crystal; space group; case; method; result
tetragonal WSi2; I4/mmm; -3.6% biaxial strain in the (001) plane; LAK; "density of electronic states g(E) within roughly 0.2 eV on either side of the Fermi level 0.073 states/eV per atom; strain energy E_s 63.90 meV atom⁻¹; ⟨σ_∥⟩ (tension positive) -22.38 GPa"
AuIn3Sn4; C2/m; -; DFT (LDA); density of electronic states g(E) within roughly 0.2 eV on either side of the Fermi level 0.474 states/eV per atom
tetragonal La2MnHfO6; P4/mmm; at 3 GPa; DFT-PBEsol; "density of electronic states g(E) within roughly 0.2 eV on either side of the Fermi level 0.374 states/eV per atom; spin polarization near E_F -50.60 %; largest atomic spin magnetic moment 2.246 μB"
tetragonal CaCuO2; P4/mmm; +1.2% biaxial strain in the (001) plane; PW91; "density of electronic states g(E) within roughly 0.2 eV on either side of the Fermi level 0.192 states/eV per atom; ⟨v_F⟩ 6.307 10⁵ m/s; strain energy E_s 4.220 meV atom⁻¹; ⟨σ_∥⟩ (tension positive) 4.910 GPa"
orthorhombic BaSrSn; Imm2; -; DFT (LDA); density of electronic states g(E) within roughly 0.2 eV on either side of the Fermi level 0.986 states/eV per atom
trigonal ordered Sn0.25Si0.75; P3m1; on the lattice of GeSi3; DFT-PBE; density of electronic states g(E) within roughly 0.2 eV on either side of the Fermi level 0.100 states/eV per atom
Zr2PbO3; P-6m2; -; DFT-PBEsol; density of electronic states g(E) within roughly 0.2 eV on either side of the Fermi level 0.552 states/eV per atom
Ni3Cu3Sn2; Pmm2; -; DFT-PBE; density of electronic states g(E) within roughly 0.2 eV on either side of the Fermi level 0.507 states/eV per atom